First-principles data

| Compound | Symmetry | System | Functional | Result |
|---|---|---|---|---|
| CrPt2V | P4/mmm, tetragonal | - | r2SCAN meta-GGA | EFG tensor eigenvalue V_zz for Pt -1.08 ×10²¹ V/m²; Pt quadrupolar asymmetry parameter η_Q 0.80 |
| BaLaNbO6Zn | P1, triclinic | - | r2SCAN meta-GGA | u_rms(Ba) along a at 298 K 0.075 angstrom; √⟨u_b²⟩ of Ba at 298 K 0.076 angstrom; Ba c-axis RMS displacement at 298 K 0.075 angstrom; u_rms(La) along a at 298 K 0.084 angstrom; √⟨u_b²⟩ of La at 298 K 0.089 angstrom; La c-axis RMS displacement at 298 K 0.090 angstrom |
| In4IrNiY2 | Amm2, orthorhombic | 193Ir Mössbauer parameters | r2SCAN meta-GGA | Mössbauer quadrupole splitting of iridium 1.13 mm/s; EFG tensor eigenvalue V_zz for Ir 6.70 ×10²¹ V/m²; Ir quadrupolar asymmetry parameter η_Q 0.79 |
| Mg11Pd4Pt9 | Cmmm, orthorhombic | - | r2SCAN meta-GGA | EFG tensor eigenvalue V_zz for Pd 4.23 ×10²¹ V/m² |